Calculated properties

Formula  Space group  Case  Functional  Result
α-AgSO4  C2/c, #15  -  r2SCAN+rVV10  G-modulus 24 GPa; Young's modulus (Y) 61 GPa
Sr2La2Sc6Ru2Sn4N  P4/mmm, #123  -  r2SCAN  density ρ 5.57 g/cm³; atomisation energy per atom 4.80 eV/atom; DOS at E_F 0.313 per eV per atom
TiGe3O8  C2, #5  -  HSE06  net spin moment 0.0 Bohr magnetons per atom
ErRh3Ge2  Imma  (121) surface  r2SCAN  WF 4.4 eV